Ca4ZnO5 (space group I4/mmm), -3% uniaxial strain along [001]; GGA-PBE; mean atomic volume 13.3 Å³/atom
orthorhombic MgSnSe2 (space group No. 31), in the unit cell of MgZnSe2; GGA-PBEsol; avg. NN distance r_NN 2.802 Å; ⟨d_NN⟩ (Sn site, 4-fold coordination) 2.914 Å